[r2SCAN meta-GGA] In₄PN₃ in P6₃mc, no. 186: energy of mixing from InN and InP in the P63mc structure = 90.66 meV/atom